Within DFT (r2SCAN), SrPd4SnAs2 in P4/mmm is found to have a N(EF) with SOC of 0.39 per eV per atom.
CuSnOS in P4/nmm was studied in r2SCAN+rVV10, where its N(EF) with SOC equals 0.35 per eV per atom.